Simulation summary

polar o-phase (Pca21) HfO2 (101) film with 8 layers of metal ions and vacuum on both sides, polar axis c, at +1.5% biaxial strain, bare
functional: r2SCAN+rVV10
remark: this method missed its lab check; it may have no barrier to the lower form; only metastable
change from the bulk in the spacing between cation layers 3 and 4 (counted from the polarization's positive face): -7.0 %
change from the bulk in the spacing between cation layers 5 and 6 (counted from the polarization's positive face): -1.7 %
change from the bulk in the spacing between cation layers 6 and 7 (counted from the polarization's positive face): 13.8 %